1. Bi2P4O13 (space group C2/c), Bi-site Sn (SnBi): r2SCAN with HSE06 band edges (remark: further charges may be stable) 0–0 transition energy for electron capture starting from charge state 0 3.63 eV, E_rel (e⁻ capture at q = 0) 1.47 eV, average phonon energy for electron capture in charge state 0 72 meV, lower-bound Huang-Rhys factor for capture of an electron by the defect with charge 0 20.6, classical electron capture barrier for charge state 0 0.79 eV, luminescence band maximum for radiative capture of an electron by the defect with charge 0 2.16 eV
2. BaNdGaO4 (space group P212121), vacancy on the Nd sublattice (VNd): r2SCAN with HSE06 band edges (remark: 4f levels left out) (−3/−2) level relative to the valence band maximum 1.79 eV, (−3/−2) level's depth below the conduction band minimum 3.68 eV
3. BaAgScTe2Se (space group Cmcm), Se vacancy, in the growth that favours it most: r2SCAN+rVV10 with HSE06 band edges (remark: further charges may be stable; By its imaginary polar vibration the perfect crystal would distort at 0 K, and these numbers are for the undistorted form) E_form (EF at midgap) 1.14 eV
4. BaLa2In2O7 (space group P42/mnm), Ba vacancy: r2SCAN with HSE06 band edges (−2/−1) level relative to the valence band maximum 0.82 eV, (−2/−1) level's depth below the conduction band minimum 3.26 eV